Calculated properties

r2SCAN+rVV10 run on Cd2Hg2SSe3 [Pm] finished: enthalpy of mixing ΔH_mix from the Pm end members Cd4SSe3 and Hg4SSe3 = 4.803 meV/atom